Calculated properties

C12H10ClFN2O2 [P-1, #2]; r2SCAN+rVV10; nearest neighbours (H–O) 0.98 Å; nearest neighbours (H–N) 1.03 Å; nearest neighbours (C–H) 1.08 Å; nearest neighbours (C–O) 1.24 Å; nearest neighbours (C–N) 1.32 Å; nearest neighbours (C–F) 1.36 Å
ScV2Ru5B2 [Cmmm, #65]; r2SCAN; formation energy -0.5 eV/atom